amorphous InGaZnO4 (cooled at 270 K/ps), O atom (bonded to 1 In, 1 Ga and 1 Zn; 3.63 Å from the defect) at an O vacancy holding one H (charge -1; as H on metal; the missing O was bonded to 2 In, 1 Ga and 1 Zn; nearest metals Zn at 1.8 Å, In at 1.8 Å, Ga at 1.9 Å, In at 2.7 Å and Ga at 3.3 Å)
functional: LAK on r²SCAN geometries
remark: such values missed their lab check; a learned potential made the glass; it may ionize in a larger cell; metals trap two of the electrons, and in HSE06 such forms are almost never as stable as charge +1; includes a lasting rearrangement of the glass
quadrupole coupling C_Q of ¹⁷O: 4.25 MHz